| crystal | space group | theory | result |
|---|---|---|---|
| triclinic C<sub>4</sub>H<sub>18</sub>N<sub>2</sub>O<sub>9</sub>P<sub>2</sub> | P-1 | r2SCAN+rVV10 shifted to the HSE06 gap | refractive index at 589 nm (at 41° from a) 1.53; refractive index at 589 nm (at 39° from c) 1.55; refractive index at 589 nm (at 41° from b) 1.56 |
| rhombohedral CsRb<sub>4</sub>CuSb<sub>2</sub> | R-3m | r2SCAN+rVV10 | theoretical band gap 1.31 eV |
| rhombohedral RbH<sub>3</sub>Cl<sub>4</sub> | R-3c | DFT-r2SCAN | volume 23.2 Å³ per atom |
| cubic Nb<sub>6</sub>AlSb | Pm-3 | DFT-r2SCAN | mean Bader charge (Nb) 0.21 e; mean Bader charge (Al) -0.01 e; mean Bader charge (Sb) -1.23 e |
| monoclinic Ag<sub>2</sub>Br<sub>4</sub>Cl | C2/m | r2SCAN+rVV10 | mean Bader basin volume (Ag) 19.0 Å³; mean Bader basin volume (Br) 32.3 Å³; mean Bader basin volume (Cl) 25.2 Å³ |
| trigonal CaYRh<sub>2</sub>As<sub>2</sub> | P-3m1 | DFT-r2SCAN | formation energy -1.06 eV per atom |
| monoclinic CaSb<sub>3</sub>O(PO<sub>4</sub>)<sub>3</sub> | P2<sub>1</sub>/m | DFT-r2SCAN | nearest neighbours (P–O) 1.52 Å; nearest neighbours (Sb–O) 1.95 Å; nearest neighbours (Ca–O) 2.23 Å |
| monoclinic Na<sub>2</sub>BeSiO<sub>4</sub> | P2<sub>1</sub>/c | r2SCAN shifted to the HSE06 gap | onset of direct absorption at 1 per μm 6.96 eV; theoretical onset above band gap 0.44 eV; onset of direct absorption at 10 per μm 7.79 eV; direct absorption at 589 nm 0.00 per μm; efficiency of an ideal solar cell 0.5 μm thick by direct absorption 0.0 % |